At the ensemble Monte Carlo (on r2SCAN's valleys corrected by HSE06) level, ordered In0.5Ga0.5S (R3m) (bands: hse06, direction: fastest, kelvin: 300, field: 100, length: 50) shows a maximum drift velocity of electrons of 1.11 10⁷ cm/s, a field at which electrons reach 90% of their maximum velocity of 42 kV/cm, a field at the electrons' peak velocity of 59 kV/cm, a fall of the electrons' velocity between the field of its maximum and twice that field of 32 %, a drift velocity of electrons at 100 kV/cm of 0.85 10⁷ cm/s and a mean energy of electrons at 100 kV/cm of 0.286 eV.

At the G0W0@r2SCAN level, Pb2CoTeO6 (P2_1/c) (start: r²SCAN) shows a band gap by G0W0 from r2SCAN of 2.84 eV, a least direct gap within one spin by G0W0 from r2SCAN of 2.84 eV, a splitting of the conduction edge between the spins by G0W0 from r2SCAN of 0.00 eV and a splitting of the valence edge between the spins by G0W0 from r2SCAN of 0.00 eV.

At the r2SCAN+U level, sodium calcium phosphate (Cmcm) shows a density of 2.99 g/cm³. When NaCaPO4 (buchwaldite, Pmn21) is measured, the density is 3.21 g/cm³ (calculated from X-ray cell).

At the r2SCAN+rVV10 level, KPbBi (Pnma) shows a theoretical band gap of 0.26 eV.

According to r2SCAN, Pb7Mn2Si6O21 (R-3) has a net moment of 0.00 μB/atom.

At the AMSET without the carriers' screening of phonons (r2SCAN's bands fitted to HSE06's, with spin-orbit coupling) level, ZnSb2 (Pna2_1) (temperature: 900, bands: hse06, carriers: electrons, doping: 19) shows a rate at which polar phonons scatter electrons in the pure crystal at 900 K of 24.8 per ps and a Seebeck coefficient with 10¹⁹ electrons per cm³ at 900 K by AMSET of -435 μV/K.

According to PBE0, Mg2Ti3O8 (P4_332) has an electronic permittivity of 3.90, a lowest optical vibration at Γ of 121 cm⁻¹ and a highest vibration at Γ, with the longitudinal shift of 833 cm⁻¹.

According to PBEsol, the (20-23) surface of Y4AsSe3 (P6_3/mmc) has a surface energy of 0.97 J/m2.

According to linear response in r2SCAN, NdZn2Al2 (I4/mmm) has an electron-phonon coupling λ of 0.26.

According to r2SCAN+U, Cs2CoSnO4 (I-4) has a density of 5.37 g/cm³ and an energy above competing phases of 48 meV/atom.

At the r2SCAN level, Ti4O5N2 (P-1) shows a bulk modulus of 210 GPa.

According to HSE06, CaSn(OH)2S2 (P-3m1) (remark: or more) has an electron mass in HSE06, in the heaviest direction of 50 mₑ and a least vertical distance from the electrons' band to the next, near its edge, in HSE06 of 3 eV.

According to Boltzmann equation in r2SCAN, ScSbO4 (Pnc2) has a share of the lattice thermal conductivity that is tunnelling between modes at 300 K by the Boltzmann equation in r2SCAN of 1.66 %, a ratio of the best direction's lattice thermal conductivity to the worst's at 300 K by the Boltzmann equation in r2SCAN of 1.14, a lattice thermal conductivity in its worst direction at 300 K by the Boltzmann equation in r2SCAN of 16.90 W/(m K), a mean width of the phonons, as a share of their frequency, at 300 K by the Boltzmann equation in r2SCAN of 0.95 % and a mean lattice thermal conductivity at 300 K by the Boltzmann equation in r2SCAN of 18.07 W/(m K).

At the r2SCAN+rVV10 level, the (0001) surface of LiInSi (P63mc) (remark: may be polar) shows a surface energy of 0.93 J/m2.

According to r2SCAN, Sc2TcRu (Fm-3m) has a theoretical band gap of 0.00 eV.

At the r2SCAN's bands fitted to HSE06's (with spin-orbit coupling) level, Cs4HgGa12Sb6P4 (I-43m) (temperature: 900, bands: hse06, carriers: electrons, doping: 19) shows a band gap of the bands used, in HSE06 with spin-orbit coupling of 1.35 eV.

According to HSE06+D3, HfTaN3 (Pnma) has a theoretical band gap of 0.00 eV.

According to r2SCAN, InP4N6 (C2/m) has a bulk modulus of 75 GPa.

According to PBEsol, Ni3H2Se (P4/nmm) has a bulk modulus of 63 GPa.

According to r2SCAN+rVV10, BeAl2SiN4 (I-4) has a net moment of 0.00 μB/atom.

According to HSE06, TaSiO4 (C2/m) has a theoretical band gap of 1.17 eV.

At the r2SCAN+rVV10 level, B3ON2F (P2_1) shows a bulk modulus of 48 GPa.

At the r2SCAN+rVV10 level, the (011) surface of Tl2PdAs4Se8 (P-1) shows an ionization energy of 5.38 eV.

According to r2SCAN+rVV10, Bi8Te9 (R-3m) has a density of 7.88 g/cm³, an energy above competing phases of 1 meV/atom, a cohesive energy of 2.76 eV/atom and a states at Fermi level of 0.01 per eV per atom.